First-principles data

crystal	space group	system	functional	remark	conduction band minimum below the vacuum level [eV]	experiment
fluorite calcium fluoride(111)	-	12.5 Å film	PBEsol	-	1.29	-
3C-silicon carbide(110)	F4̄3m, #216	9.3 Å film, hydrogen-capped	PBE+D3(BJ)	-	2.88	-
Sb₂SeTe₂	-	two-dimensional crystal	rSCAN	doubtful	4.68	-
SnSSe	P3̄m1, #164	two-dimensional crystal, 2 layers	LDA	doubtful	5.67	-
HfMgN₂(110)	I4̄2d, #122	8.6 Å film	PBEsol	-	2.68	-
InAl4P5	R3m	(11-20) surface, 7.8 Å film	PBE+D3	-	4.34	-
chalcopyrite AGSe(110)	-	4.2 Å film	HSE06@PBE	-	3.50	-
Al4P2AsSb	R3m	(11-20) surface, 6.1 Å film	PBE	-	5.03	-
LiHgTe(100)	Pnma, #62	7.8 Å film	r2SCAN	-	3.98	-
magnesium carbonate(110)	Pnma, #62	9.4 Å film	PBE	-	2.74	-
CdI2-type magnesium iodide	-	two-dimensional crystal, 3 layers	rev-vdW-DF2	-	2.94	-
ordered In₀.₅Al₀.₅P₀.₅As₀.₅(112̄0)	R3m, #160	4.1 Å film	r2SCAN	-	3.61	-
ordered GaTe₀.₅Se₀.₅	-	two-dimensional crystal	PBEsol+SOC	doubtful	3.94	-
ordered BiSbSe₂.₅S₀.₅	-	two-dimensional crystal	PBE	-	5.05	-
zirconium dioxide(100)	Pca2₁, #29	10.5 Å film	HSE06@PBE	-	3.07	ZrO2 (phase not stated): electron affinity 2.4 eV
In3GaSe3S	Pm	sheet, 3 layers	PBE+D4	doubtful	4.34	-
ordered Hf₀.₂₅Zr₀.₂₅Ti₀.₅O₂(010)	Imm2, #44	10.1 Å film	SCAN	-	5.34	-
Mg4CdS5	R3m	(11-20) surface, 4.1 Å film	revTPSS	-	3.20	-
potassium fluorotitanate(101̄0)	P3̄m1, #164	15.1 Å film	PBE	-	2.61	-
SnPbSSe(112̄0)	R3m, #160	4.3 Å film	PBE	-	3.32	-
LiNbO3-type lithium tantalate(112̄0)	-	7.7 Å film	PW91	-	4.11	-
CdPbSeTe(112̄0)	R3m, #160	6.4 Å film	rev-vdW-DF2	-	3.37	-
Si₂CGe(112̄0)	R3m, #160	3.5 Å film	PBE	-	4.13	-
delafossite CuScO2	R-3m	(10-10) surface, 5.5 Å film	PBEsol	-	4.46	-
Au₄O₃S₃(100)	C2, #5	17.1 Å film	PBEsol	-	5.57	-
ordered MoS₁.₅Se₀.₅	P2₁/m, #11	two-dimensional crystal, 3 layers	HSE06	doubtful	3.89	-
SnGeSi(112̄0)	P3m1, #156	4.2 Å film, hydrogen-capped	vdW-DF-cx	-	2.92	-
In2NP	P3m1	(11-20) surface, 3.9 Å film	WC	-	3.67	-
double perovskite TiLa₂MgO₆(010)	-	11.3 Å film	PBE	-	2.76	-
ordered Ga₀.₅Al₀.₅As₀.₇₅Sb₀.₂₅(112̄0)	R3m, #160	6.2 Å film	LDA	-	4.91	-
MgCdZn2S4	P3m1	(11-20) surface, 9.8 Å film	PBE+D3(BJ)	-	3.68	-
yttrium orthoaluminate(112̄0)	R3̄c, #167	10.6 Å film	RPBE	-	2.24	-